First-principles data

hydroxylated (101) face of α-cristobalite SiO2 with 4.9 OH nm⁻² present as single silanols, band of the Si-O stretch of OH bonded to Hf and Si (mixed with the Si-O stretch of OH bonded to Ga and Si; one mode per cell) at the reacting site after the step Ga-O-H* + HfCl4 → Ga-O-HfCl3* + HCl (earlier: GaMe3 binds at O-H and loses Me as CH4, then H2O replaces the grafted group's Me with OH, releasing CH4 (twice)), 1.6 nm² cell | DFT-PBEsol (remark: not checked against measurements; another conformer than in r2SCAN+rVV10; the product may have lower forms) | out-of-plane IR intensity per cell: 83 km/mol
a-Si3N4 surface (4.3 NH2 nm⁻², 4.3 NH nm⁻²), band of the antisymmetric N-H stretch of hydrogen-bonded NH2 bonded to Si (one mode per cell) at the reacting site after the step N-H* + Hf(NMe2)4 → N-Hf(NMe2)3* + HNMe2, 1.2 nm² cell | DFT-PBEsol (remark: not checked against measurements; one small patch, and a learned potential made the glass; the product may have lower forms) | out-of-plane IR intensity per cell: 1.6 km/mol